DFT results

We ran PBEsol on r2SCAN+rVV10 geometries on a freestanding (100)-oriented brookite (Pbca) TiO2 film 6 cation layers thick (indexed on a 9.2 × 5.4 × 5.1 Å cell, with 1 × (O replaced by 2 Cl) on each face per 28 Å² cell) (remark: not checked against measurements; these methods wrongly put other TiO2 phases below rutile) and found that its energy relative to the bulk rutile (P42/mnm) phase and free HCl and H2O at 0 K is 144.1 meV per cation and its energy of the parent bulk crystal relative to bulk rutile (P42/mnm) is -41.9 meV per cation.